First-principles data

Q: What does DFT-PBEsol give for TiAlCu3 (R3m) (50% unlike-species pairs, R3m ordering)?
A: The formation energy is -0.1 eV per atom.